{"formula": "Cu₃Ni₂Pd₄", "sg": "C2/m, no. 12", "xc": "DFT-r2SCAN", "formation energy per atom [eV per atom]": -0.02}